Simulation summary

Within r²SCAN, ordered Sn0.5Si6.5Pb (No. 111) ((001)-plane biaxial strain: -2.4%) is found to have a cell volume per atom of 22 Å3/atom.